HSE12 run on V6AgNi (#200) finished: cell volume per atom = 13.1 A^3/atom